Calculated properties

Crystal & Symmetry & System & Method & Remark & Result & measured \\
\hline
intermetallic VMn$_{2}$Tl & Fm$\bar{3}$m, cubic & - & PBEsol & doubtful & density of states within about 0.2 eV of the Fermi energy 0.705 states/eV per atom; mean Fermi velocity ⟨v$_{F}$⟩ 2.805 10⁵ m/s; spin polarization around the Fermi energy 3.96 %; Hill shear modulus 22.31 GPa; isotropic Young's modulus in the Voigt–Reuss–Hill (VRH) scheme 62.74 GPa; elastic stiffness c11 123.7 GPa & - \\
hafnium tantalum niobium nitride HfTa$_{2}$Nb$_{2}$N$_{5}$ & I4/mmm, tetragonal & - & PET-OMAD-S (machine-learned potential) & - & Hill shear modulus 133.8 GPa; isotropic Young's modulus in the Voigt–Reuss–Hill (VRH) scheme 348.8 GPa; elastic stiffness c11 488.2 GPa; elastic stiffness c12 318.4 GPa; elastic stiffness c13 118.9 GPa; elastic stiffness c33 577.6 GPa & - \\
VZrTi2Si8 & Amm2 & - & PET-MAD-S 1.6 (machine-learned potential) & - & min. optical phonon freq. at Γ (imag. as negative) 169.8 cm⁻¹ & - \\
Mo4S3Se3Te2 & Pm & -2% biaxial strain in the (001) plane & PET-MAD-S 1.6+D3(BJ) (machine-learned potential) & - & strain energy E$_{s}$ 9.640 meV/atom; avg. in-plane stress (+ = tension) -3.913 GPa & - \\
tetrataenite (NiFe) & - & +1% uniaxial strain along [100] & PBE & - & unit-cell parameter c 3.558 Å; crystallographic density D$_{x}$ 8.369 g/cm^3; nearest-neighbor distance averaged over all atoms 2.515 Å; shortest bond length from Ni to its first coordination sphere 2.515 Å; maximum first-shell bond length around nickel 2.540 Å; ⟨ε$_{⊥}$⟩ -0.241 % & unstrained NiFe (tetrataenite, P4/mmm): density = 8.28 g/cm³; unstrained NiFe (tetrataenite, tetraauricupride type, P4/mmm): a = 2.533, c = 3.582 Å (primitive tetragonal cell, Z=1) \\
W$_{2}$MoGeSi$_{5}$ & Fmm2, orthorhombic & +1.6% biaxial strain in the (001) plane & PET-OMAD-S (machine-learned potential) & - & volume per atom 13.9 Å³ per atom & - \\
intermetallic AgCuAl$_{3}$ & P3m1, trigonal & - & EAM (force field) & - & volume per atom 17.2 Å³ per atom & - \\
intermetallic Eu$_{3}$Ir$_{4}$In$_{4}$ & I$\bar{4}$3m, cubic & - & PBE+U & - & lattice constant a 8.194 Å & - \\
zirconium niobium oxide ZrNbO$_{4}$ & P2$_{1}$, monoclinic & - & PBEsol & doubtful & density of states within about 0.4 eV of the Fermi energy 0.396 states/eV per atom & - \\
perovskite CdSnO$_{3}$ & - & - & r2SCAN & - & volume per atom 12.2 Å³ per atom & - \\
intermetallic CaZn$_{2}$Pb$_{2}$ & P4/nmm, tetragonal & on the lattice of CaZn2Ge2 & AM05 & - & density of states within about 0.2 eV of the Fermi energy 0.193 states/eV per atom & - \\
tantalum vanadium selenide TaVSe$_{5}$ & Pm, monoclinic & - & PBE+D3(BJ) & - & volume per atom 27.5 Å³ per atom & - \\
BaNaAgSnSe$_{4}$ & C2, monoclinic & - & PBE & - & calculated bandgap energy 0.68 eV & - \\
scandium aluminum nitride Sc$_{2}$AlN$_{3}$ & P$\bar{3}$m1, trigonal & - & PBEsol & - & calculated bandgap energy 0.27 eV & - \\
V4Mn3AgO12 & C2/m & - & r2SCAN & - & highest spin moment of any atom 3.980 μ_B & - \\
Zn$_{3}$O$_{2}$S & Imm2, orthorhombic & at 3 GPa & LDA & - & calculated smallest direct gap 0.707 eV & - \\
intermetallic FeIrNi$_{2}$ & Fm$\bar{3}$m, cubic & - & PBE & doubtful & lattice constant a 5.733 Å; crystallographic density D$_{x}$ 12.88 g/cm^3; nearest-neighbor distance averaged over all atoms 2.482 Å & - \\
ordered Hf$_{0.75}$Zr$_{0.25}$S$_{1.25}$Se$_{0.75}$ & Cm, monoclinic & - & PBE+D3(BJ) & - & m$_{e}$* 0.50 m_e & - \\
intermetallic Ni$_{2}$AgCuPd$_{2}$ & Amm2, orthorhombic & - & LDA & - & density of states within about 0.2 eV of the Fermi energy 1.237 states/eV per atom; spin polarization around the Fermi energy -50.59 %; highest spin moment of any atom 0.544 μ_B & - \\
ordered Mg$_{0.5}$Zn$_{0.5}$GeO$_{3}$ & R3, rhombohedral & on the lattice of MgZnSn2O6 & LDA & - & direction-averaged hole mass m$_{h}$ (harmonic mean) 1.956 m_e & - \\
Al2NP & R3m & -0.75% biaxial strain in the (0001) plane & revPBE & - & strain energy E$_{s}$ 1.257 meV/atom; avg. in-plane stress (+ = tension) -1.731 GPa & - \\
beryllium yttrium niobium silicide Be$_{2}$YNbSi$_{2}$ & P$\bar{3}$m1, trigonal & +1% biaxial strain in the (0001) plane & PBEsol & - & density of states within about 0.2 eV of the Fermi energy 0.209 states/eV per atom; strain energy E$_{s}$ 2.518 meV/atom; avg. in-plane stress (+ = tension) 2.898 GPa & - \\
CdHgAsCl & P3m1, trigonal & - & LDA & - & density of states within about 0.2 eV of the Fermi energy 0.145 states/eV per atom & - \\
LaYAl2O6 & P4/mmm & - & PBEsol & - & calculated bandgap energy 3.06 eV & - \\